Simulation summary

According to scalar-relativistic r2SCAN, an isolated pair of neutral Sc and Ga atoms (lowest electronic state found, spin-unrestricted) has an expectation value of S² (0.2 Å apart) of 2.00, an expectation value of S² (0.25 Å apart) of 6.01, an expectation value of S² (0.3 Å apart) of 2.34, an expectation value of S² (0.35 Å apart) of 2.01, an expectation value of S² (0.4 Å apart) of 2.01 and an expectation value of S² (0.45 Å apart) of 2.20.